Calculations on gaseous GeMe2I (name: iododimethylgermanium) with r²SCAN-D4//ωB97X-D3(BJ) (remark: not checked against measurements) yield an ionisation energy (vertical) of 7.69 eV, an adiabatic ionisation energy of 6.84 eV and an electron affinity (adiabatic) of 2.11 eV.
With CCSD(T)//ωB97X-D3(BJ), we obtain for gaseous SnH2Cl (name: chlorodihydridotin) (remark: not checked against measurements) an ionisation energy (vertical) of 8.73 eV, an adiabatic ionisation energy of 7.84 eV, a vertical electron affinity (VEA) of 1.91 eV, an electron affinity (adiabatic) of 2.58 eV and a vertical photodetachment energy of the anion of 3.07 eV.
With r²SCAN-D4//ωB97X-D3(BJ), we obtain for gaseous SeMe(CF3) (name: methyl(trifluoromethyl)selenium) (remark: this method's mean absolute error is over its lab check's limit) an ionisation energy (vertical) of 9.29 eV.
With ωB97M-V//ωB97X-D3(BJ), we obtain for gaseous AlMe2(OH) (name: hydroxodimethylaluminium) (remark: not checked against measurements) an ionisation energy (vertical) of 9.96 eV and an adiabatic ionisation energy of 9.18 eV.
With ωB97M-V//ωB97X-D3(BJ), we obtain for gaseous WCl5(NHMe) (name: pentachloro(methylamido)tungsten) (remark: not checked against measurements) an ionisation energy (vertical) of 10.00 eV.
With ωB97M-V//ωB97X-D3(BJ), we obtain for gaseous AlHF2 (name: difluorohydridoaluminium) an ionisation energy (vertical) of 13.24 eV and an adiabatic ionisation energy of 11.96 eV.
With ωB97M-V//ωB97X-D3(BJ), we obtain for gaseous AlH(SMe) (name: hydrido(methanethiolato)aluminium) (remark: not checked against measurements) an ionisation energy (vertical) of 7.59 eV, an adiabatic ionisation energy of 6.79 eV, a vertical electron affinity (VEA) of 1.15 eV, an electron affinity (adiabatic) of 1.58 eV and a vertical photodetachment energy of the anion of 1.86 eV.
Calculations on gaseous GeHEt3 (name: triethylgermane) with PBE0-D3(BJ)//ωB97X-D3(BJ) (remark: not checked against measurements) yield an ionisation energy (vertical) of 9.27 eV and an adiabatic ionisation energy of 8.45 eV.
Calculations on gaseous TaCl4Br (name: bromotetrachlorotantalum) with ωB97M-V//ωB97X-D3(BJ) (remark: not checked against measurements) yield an ionisation energy (vertical) of 10.79 eV, an adiabatic ionisation energy of 9.78 eV, a vertical electron affinity (VEA) of 2.52 eV, an electron affinity (adiabatic) of 2.78 eV and a vertical photodetachment energy of the anion of 3.03 eV.
With ωB97M-V//ωB97X-D3(BJ), we obtain for gaseous MgBr(NH2) (name: amidobromomagnesium) (remark: not checked against measurements) an ionisation energy (vertical) of 9.21 eV, an adiabatic ionisation energy of 8.92 eV, a vertical electron affinity (VEA) of 0.13 eV, an electron affinity (adiabatic) of 0.56 eV and a vertical photodetachment energy of the anion of 1.26 eV.
Calculations on gaseous SiMe2(OSiMe3)2 (name: octamethyltrisiloxane) with B2GP-PLYP-D3(BJ)//ωB97X-D3(BJ) yield an ionisation energy (vertical) of 9.73 eV and an adiabatic ionisation energy of 8.89 eV.
With B2GP-PLYP-D3(BJ)//ωB97X-D3(BJ), we obtain for gaseous Ni(EtCp)F (name: (ethylcyclopentadienyl)fluoronickel) (remark: not checked against measurements) an ionisation energy (vertical) of 8.64 eV and an adiabatic ionisation energy of 8.36 eV.